Calculated properties

At the r2SCAN level, a (11-20)-oriented surface of MgAuGa [P-62m] (terminated by 2 Ga, with 3 Au beneath and, on the other side, Ga-terminated, with 2 Mg beneath) shows an average surface energy of 1.09 J/m2 and an average tensile surface stress (τ11 + τ22)/2 of 0.6 N/m.

According to r2SCAN, the (10-14) surface of CdGa4As4Se [R3m] (ending in half a plane of Ga over Se and, on the other side, ending in half a plane of Ga over GaAs) has an average surface energy of 0.82 J/m2 and an average tensile surface stress (τ11 + τ22)/2 of 0.9 N/m.

According to r²SCAN+rVV10, a (100)-oriented surface of Ca2ScHfBi4 [P2/m] (terminated by a half layer of Bi, with Bi and CaHf beneath and, on the other side, terminated by a half layer of Bi, with CaSc beneath) has an average surface energy of 1.03 J/m2 and an average tensile surface stress (τ11 + τ22)/2 of 0.4 N/m.

At the r²SCAN+U level, a (001)-oriented surface of AgCoPtO4 [Imma] (terminated by a half layer of Ag, with 2 O beneath) shows an average surface energy of 1.46 J/m2 and an average tensile surface stress (τ11 + τ22)/2 of 0.8 N/m.

At the r2SCAN level, a (103)-oriented surface of Ca4AsNSe [I4mm] (terminated by a half layer of Ca, with Se beneath and, on the other side, terminated by a half layer of Ca, with As beneath) shows an average surface energy of 0.92 J/m2 and an average tensile surface stress (τ11 + τ22)/2 of -0.2 N/m.

At the r²SCAN+rVV10 level, a (100)-oriented surface of ordered Ba2SiTe2.5Se1.5 [P1] (terminated by Se (out of TeSe), with Ba2SiTe2 and 2 Se beneath and, on the other side, terminated by Te (out of TeSe), with Ba2SiTe2 beneath) shows an average surface energy of 0.40 J/m2 and an average tensile surface stress (τ11 + τ22)/2 of 0.2 N/m.

At the r2SCAN level, a (100)-oriented surface of Li2PdSb [F-43m] (terminated by a half layer of LiPd, with LiSb beneath) shows an average surface energy of 0.94 J/m2 and an average tensile surface stress (τ11 + τ22)/2 of 0.5 N/m.

At the r2SCAN level, a (001)-oriented surface of Sc6Se2S [P2_1/c] (terminated by a half layer of Se, with Sc beneath) shows an average surface energy of 1.13 J/m2 and an average tensile surface stress (τ11 + τ22)/2 of 0.6 N/m.

At the r2SCAN level, a (110)-oriented surface of Cr3Al [Pm-3n] (terminated by a half layer of Al, with 2 Cr beneath) shows an average surface energy of 2.00 J/m2 and an average tensile surface stress (τ11 + τ22)/2 of 1.2 N/m.

At the r2SCAN level, a (100)-oriented surface of ScTiCu4 [P4/mmm] (ScCu2-terminated, with TiCu2 beneath and, on the other side, TiCu2-terminated, with ScCu2 beneath) shows an average surface energy of 2.10 J/m2 and an average tensile surface stress (τ11 + τ22)/2 of 1.1 N/m.

At the r2SCAN level, the (110) surface of Nb5Bi [Cmmm] (ending in Nb over Nb, Nb, Nb and Nb and, on the other side, ending in Bi over Nb) shows an average surface energy of 1.81 J/m2 and an average tensile surface stress (τ11 + τ22)/2 of 3.3 N/m.

At the r2SCAN level, a (100)-oriented surface of U2Ir2Sn [P4/mbm] (Sn-terminated, with Ir beneath and, on the other side, Ir-terminated, with U beneath) shows an average surface energy of 1.42 J/m2 and an average tensile surface stress (τ11 + τ22)/2 of 1.2 N/m.

At the r2SCAN level, the (100) surface of Ca4IrGa3 [Pmm2] (ending in Ca2IrGa over Ca2Ga2 and, on the other side, ending in Ca2Ga2 over Ca2IrGa) shows an average surface energy of 0.86 J/m2 and an average tensile surface stress (τ11 + τ22)/2 of 0.2 N/m.

According to r²SCAN+rVV10, a (103)-oriented surface of AgCuCdSiTe4 [I-4] (Te-terminated, with Si beneath and, on the other side, Ag-terminated, with Te beneath) has an average surface energy of 0.47 J/m2 and an average tensile surface stress (τ11 + τ22)/2 of 0.6 N/m.

At the r2SCAN level, a (100)-oriented surface of Ca2NiRhSn4 [Amm2] (terminated by a half layer of Sn, with CaNi beneath and, on the other side, terminated by a half layer of Sn, with Sn and CaRh beneath) shows an average surface energy of 0.93 J/m2 and an average tensile surface stress (τ11 + τ22)/2 of 1.1 N/m.

According to r2SCAN, a (113)-oriented surface of Zr13S24 [P-1] (Zr7S12-terminated, with Zr6S12 beneath and, on the other side, Zr6S12-terminated, with Zr7S12 beneath) has an average surface energy of 0.90 J/m2 and an average tensile surface stress (τ11 + τ22)/2 of -0.1 N/m.

At the r2SCAN level, a (100)-oriented surface of CoPt7 [Fm-3m] (terminated by 4 Pt, with CoPt3 beneath and, on the other side, CoPt3-terminated, with 4 Pt beneath) shows an average surface energy of 2.14 J/m2 and an average tensile surface stress (τ11 + τ22)/2 of 3.0 N/m.

According to r²SCAN+rVV10, a (0001)-oriented surface of Zr2Te3 [R-3] (Zr-terminated, with 3 Te beneath and, on the other side, terminated by 3 Te, with Zr beneath) has an average surface energy of 0.80 J/m2 and an average tensile surface stress (τ11 + τ22)/2 of -0.2 N/m.

According to r2SCAN, the (110) surface of Tb2Cu2In [P4/mbm] (ending in half a plane of Tb over 2 In and, on the other side, ending in half a plane of Tb over Cu) has an average surface energy of 1.37 J/m2 and an average tensile surface stress (τ11 + τ22)/2 of 0.8 N/m.

At the r2SCAN level, a (110)-oriented surface of ordered Sr0.25Ca0.75F2 [Pm-3m] (Ca2F4-terminated, with SrCaF4 beneath and, on the other side, SrCaF4-terminated, with Ca2F4 beneath) shows an average surface energy of 0.70 J/m2, an occupied surface-state energy relative to the VBM of 0.77 eV and an average tensile surface stress (τ11 + τ22)/2 of 0.7 N/m.

At the r2SCAN level, a (110)-oriented surface of Co3SnB [Pm-3m] (terminated by 2 Co, with CoSnB beneath and, on the other side, CoSnB-terminated, with 2 Co beneath) shows an average surface energy of 2.09 J/m2 and an average tensile surface stress (τ11 + τ22)/2 of 2.4 N/m.

At the r2SCAN level, a (011)-oriented surface of Sc8Ru2Ga [Imm2] (ScRu-terminated, with Sc beneath and, on the other side, Sc-terminated, with Ga beneath) shows an average surface energy of 1.43 J/m2 and an average tensile surface stress (τ11 + τ22)/2 of 1.1 N/m.

At the r2SCAN level, a (101)-oriented surface of HoNiB4 [I4/mmm] (terminated by a half layer of B, with Ho beneath and, on the other side, terminated by a half layer of B, with 4 B beneath) shows an average surface energy of 2.66 J/m2 and an average tensile surface stress (τ11 + τ22)/2 of 1.0 N/m.

At the r2SCAN level, a (010)-oriented surface of LaPdIn4 [Cmcm] (terminated by 2 In, with In beneath and, on the other side, In-terminated, with La beneath) shows an average surface energy of 0.89 J/m2 and an average tensile surface stress (τ11 + τ22)/2 of 0.8 N/m.